r²SCAN run on Sn₃InAg₄Sr₂ (No. 115) finished: reflectance dip wavelength = 500 nm, reflectivity at the dip wavelength = 36 %
r²SCAN run on Ag₆La₅Ca (No. 65) finished: reflectance dip wavelength = 610 nm, reflectivity at the dip wavelength = 48 %
r2SCAN+rVV10 run on ScTe₅ (No. 63) finished: reflectance dip wavelength = 400 nm, reflectivity at the dip wavelength = 31 %
r2SCAN+rVV10 run on PtY₆As₂Te₃ (No. 12) finished: reflectance dip wavelength = 750 nm, reflectivity at the dip wavelength = 22 %
r²SCAN run on Al₃Ag₆Ca₂ (No. 167) finished: reflectance dip wavelength = 440 nm, reflectivity at the dip wavelength = 52 %
r²SCAN run on AuZr₃C (No. 63) finished: reflectance dip wavelength = 390 nm, reflectivity at the dip wavelength = 36 %
r²SCAN run on CoAl3 (Pnma) finished: reflectance dip wavelength = 600 nm, reflectivity at the dip wavelength = 46 %
r²SCAN run on Zn₂Ru₂SrB (No. 123) finished: reflectance dip wavelength = 610 nm, reflectivity at the dip wavelength = 35 %
r2SCAN+rVV10 run on Bi₃Pt₂Ba₃ (No. 63) finished: reflectance dip wavelength = 690 nm, reflectivity at the dip wavelength = 34 %
r²SCAN run on Ca6Sb2ON (Fm-3m) finished: reflectance dip wavelength = 620 nm, reflectivity at the dip wavelength = 13 %
r²SCAN run on TiNb2V2B6 (Cmmm) finished: reflectance dip wavelength = 420 nm, reflectivity at the dip wavelength = 46 %
r²SCAN run on ZnPtRuMn (No. 216) finished: reflectance dip wavelength = 420 nm, reflectivity at the dip wavelength = 51 %
r2SCAN+rVV10 run on Y₂As (No. 63) finished: reflectance dip wavelength = 480 nm, reflectivity at the dip wavelength = 29 %
r²SCAN run on Ru₄Hf₃Sc (No. 47) finished: reflectance dip wavelength = 460 nm, reflectivity at the dip wavelength = 44 %
r²SCAN run on Al₇Au₃Ce (No. 167) finished: reflectance dip wavelength = 420 nm, reflectivity at the dip wavelength = 54 %
r²SCAN run on LaWMoSi2C (Pmmm) finished: reflectance dip wavelength = 470 nm, reflectivity at the dip wavelength = 45 %
r²SCAN run on Au₂Sc₈C₃N₃ (No. 164) finished: reflectance dip wavelength = 410 nm, reflectivity at the dip wavelength = 26 %
r²SCAN run on InAg₄Ba₅ (No. 123) finished: reflectance dip wavelength = 610 nm, reflectivity at the dip wavelength = 30 %
r²SCAN run on antiperovskite InTi₃N finished: reflectance dip wavelength = 720 nm, reflectivity at the dip wavelength = 44 %
r²SCAN run on π-Al₉FeMg₃Si₅ finished: reflectance dip wavelength = 650 nm, reflectivity at the dip wavelength = 54 %
r²SCAN run on Sn₂Sc₂Y₂N (No. 139) finished: reflectance dip wavelength = 420 nm, reflectivity at the dip wavelength = 35 %
r²SCAN run on Rh₂La₂Ca (No. 127) finished: reflectance dip wavelength = 550 nm, reflectivity at the dip wavelength = 52 %
r²SCAN run on ScRhAu4 (C2/m) finished: reflectance dip wavelength = 470 nm, reflectivity at the dip wavelength = 48 %
r2SCAN+rVV10 run on IrTi₃S₈ (No. 166) finished: reflectance dip wavelength = 410 nm, reflectivity at the dip wavelength = 27 %
r²SCAN run on Ru₃Sc₃GeP₂ (No. 189) finished: reflectance dip wavelength = 550 nm, reflectivity at the dip wavelength = 43 %
r²SCAN run on AuZr₂Ge₂ (No. 127) finished: reflectance dip wavelength = 560 nm, reflectivity at the dip wavelength = 47 %
r²SCAN run on TiZrC (No. 12) finished: reflectance dip wavelength = 420 nm, reflectivity at the dip wavelength = 37 %
r²SCAN run on Ag4S2F (Cmcm) finished: reflectance dip wavelength = 620 nm, reflectivity at the dip wavelength = 14 %
r²SCAN run on Al₃Pd₄Ti (No. 166) finished: reflectance dip wavelength = 400 nm, reflectivity at the dip wavelength = 35 %
r²SCAN run on Zn₂ScSr (No. 123) finished: reflectance dip wavelength = 510 nm, reflectivity at the dip wavelength = 50 %
r2SCAN+rVV10 run on CsH₂Te (No. 63) finished: reflectance dip wavelength = 690 nm, reflectivity at the dip wavelength = 9 %
r2SCAN+U run on RhCrO₄ (No. 65) finished: reflectance dip wavelength = 570 nm, reflectivity at the dip wavelength = 18 %